Calculated properties

r2SCAN meta-GGA run on FeNi5 (space group C2/m) finished: logarithmic volume derivative of the magnetic moment = 0.62, bulk modulus B = 211 GPa
r2SCAN meta-GGA run on Fe₃Co₄Al (space group P4/mmm) finished: logarithmic volume derivative of the magnetic moment = 0.30, bulk modulus B = 204 GPa